Cd4HgTe5 in Imm2; GGA-PBE; cell parameter a 4.701 angstrom; b 23.46 angstrom; lattice parameter c 6.625 angstrom; D_calc 5.855 g/cm^3; mean distance to the closest neighbouring atom 2.871 angstrom; min. internuclear distance 2.869 angstrom
IrO2 in P4_2/mnm, Fe_Ir, 1 of 8 replaced; GGA-PBE; cell parameter a 4.514 angstrom; lattice parameter c 3.147 angstrom; average distance from the impurity site to the 6 nearest atoms 1.932 angstrom; volumetric strain based on volume per atom -2.121 %